Computed values

Calculations on an O vacancy with added N near the interface of amorphous HfO2 on amorphous InGaZn4O7 (0.9 Å into the amorphous InGaZn4O7 from interface 2) with TASK (remark: one site in one model; a metastable level in HSE06; the glass itself may hold the carrier; includes a wider rearrangement of the stack; the same calculation in HSE06 missed its lab check) yield a transition level above valence band of amorphous InGaZn4O7 (+4/+3) of 1.40 eV and a transition level above valence band of amorphous InGaZn4O7 (+2/+1) of 1.53 eV.